First-principles data

| Formula | Symmetry | System | Method | Ionisation energy [eV] | measured |
|---|---|---|---|---|---|
| rock-salt PbSe | Fm-3m | (110) surface, 13.2 Å film | WC | 4.61 | - |
| HfGeO₄(100) | Cmmm | 6.5 Å film | HSE06@PBE | 9.31 | - |
| SiGeN₂O(100) | P2₁ | 14.5 Å film | HSE06@PBE | 7.76 | - |
| Mg2ZnCl6 | - | Br substituting for Cl (next to 1 Mg and 2 Zn) in a sheet, 1 in 18 | HSE06@PBE | 8.76 | - |
| alpha-CaF₂(111) | - | 6.4 Å film | DFT (PBE) | 8.01 | CaF2 (Fm-3m): ionisation energy = 11.96 eV (printed as work function, counted from valence band top) |
| HgZnSeTe(112̄0) | R3m | 4.3 Å film | DFT (r2SCAN) | 5.67 | - |
| TiGe(0001) | P6₃/mmc | 7.6 Å film | DFT (r2SCAN) | 4.79 | - |
| LiBeAs | P4/nmm | (100) surface, 7.5 Å film | SCAN | 4.33 | - |